DFT results

r²SCAN+U gives MnCoYBaO5 (Cm, #8) a mean phonon frequency (Ba) of 98 cm-1, a mean phonon frequency (Y) of 164 cm-1, a mean phonon frequency (Co) of 225 cm-1, a mean phonon frequency (Mn) of 267 cm-1 and a mean phonon frequency (O) of 346 cm-1.